SrMg2Cu2Sn2 [R-3m] by HSE06 => theoretical band gap 0.00 eV
Al6As5N [P31m] by SG4 => formation energy -0.44 eV per atom
CaZn2Al2 [I4/mmm] by rev-vdW-DF2 => density of states within about 0.4 eV of the Fermi level 0.344 states/eV per atom
FeGe2 [I4/mcm], Zn substituting for Fe, 1 in 8 by HSE06 => density of states within about 0.4 eV of the Fermi level 0.302 states/eV per atom, spin polarisation near the Fermi level 10.34 %, net spin moment of the cell 15.17 μB, largest spin moment on one atom 2.937 μB
Cs3ClBr2 [P-3m1], neutral Cs vacancy (next to 3 Br and 3 Cl), 24-atom cell, from the pure elements by r²SCAN+D3(BJ) => formation energy 5.61 eV
In2Ga3Al2N7 [Cm], neutral nitrogen monovacancy (V_N) (next to 2 Al, 1 Ga and 1 In), 42-atom supercell, referenced to the pure elements by r²SCAN+D3(BJ) (remark: doubtful: it includes the strain energy of another functional's geometry) => formation energy 4.45 eV
Mg2PtSn [P4/mmm] by MACE-MPA-0 (machine-learned potential) => shear modulus (Hill average) 19.29 GPa, Young's modulus (Hill average) 52.30 GPa, elastic constant C11 89.73 GPa, elastic constant C12 43.83 GPa, elastic constant C13 51.26 GPa, elastic constant C33 72.00 GPa
LaHBr2 [P63/mmc], sheet, 2 monolayers by HSEsol => ionization potential 7.80 eV
ordered PbS0.125Se0.875 [Pmmm], neutral sulfur self-interstitial (S_i), 32-atom supercell by r²SCAN+rVV10 => theoretical widest gap near the Fermi level 0.418 eV, theoretical gap between filled and empty levels 0.418 eV
CdZnSe2 [C2], Bi substituting for Se (next to 1 Cd and 3 Zn), 1 in 18 by r²SCAN => lattice constant a 5.898 Å, lattice constant b 17.83 Å, lattice constant c 5.955 Å, mean distance from the doped site to its 4 nearest neighbours 2.707 Å, change in volume per atom 1.800 %
Zn4Sn4AsP5Sb2 [P1] by r²SCAN => hole mass (harmonic mean over directions) 0.117 m_e, energy of mixing from Zn2Sn2As3Sb and Zn2Sn2P3Sb in the C2 structure -0.479 meV/atom
YbGa [Pm-3m], (110) face, film 10.0 angstroms in thickness by PBEsol (remark: doubtful: two programs disagree under PBEsol) => surface energy 0.87 J/m²
Ba2SrPt7B2 [C2/m], neutral B vacancy, 36-atom cell, from the pure elements by HSE06 (remark: doubtful: it includes the strain energy of another functional's geometry) => formation energy 1.46 eV
SbTeSe [C2/m], (100) face, film 6.3 angstroms in thickness by MS2 (remark: doubtful: it includes the strain energy of another functional's geometry) => surface energy 0.17 J/m²
Zn5SSe3Te [R3m], (11-20) surface, 6.0 Å film by HSE06 => mean distance to the nearest neighbour 2.399 Å, distance between the film's outermost nuclei 4.784 Å, shortest distance between two atoms 2.267 Å
Hf2Ti6C5 [Cm], substitutional tantalum impurity at the hafnium site (Ta_Hf) (4-fold site), 1-in-4 replacement by r²SCAN => density of states within about 0.4 eV of the Fermi level 0.441 states/eV per atom
In6GaTe4Se3 [Cm], neutral Se-on-Te antisite (site 2 of 4), 42-atom cell by HSE12s => density of states within about 0.4 eV of the Fermi level 0.330 states/eV per atom
TiNbCAs [P-3m1] by r²SCAN => density of states within about 0.2 eV of the Fermi level 0.245 states/eV per atom
Ru3PtGa4 [R-3m], neutral gallium monovacancy (V_Ga) (8-fold site), 32-atom supercell by r²SCAN (remark: doubtful: the average over energy may be far from the value at the Fermi level itself, and can even change the other way) => density of states within about 0.4 eV of the Fermi level 0.571 states/eV per atom
WRh3 [P63/mmc], Ta substituting for W, 1 in 6 by r²SCAN+rVV10 => density of states within about 0.4 eV of the Fermi level 0.648 states/eV per atom
CaCo2P2 [I4/mmm], (100) face, film 5.7 angstroms in thickness by PBEsol => theoretical band gap 0.00 eV
AlSBr [C2/m], Cd substituting for Al, 1 in 12 by r²SCAN+D3(BJ) => theoretical widest gap near the Fermi level 3.388 eV, theoretical gap between filled and empty levels 0.291 eV
Cd4S2SeTe [Amm2] by PET-OMat-S (machine-learned potential) => volume 29.5 Å³ per atom
Zn2SnSi2O8 [C2/m], neutral interstitial hydrogen atom (H_i), 26-atom supercell, referenced to the pure elements by MS1 (remark: doubtful: it includes the strain energy of another functional's geometry) => formation energy 1.18 eV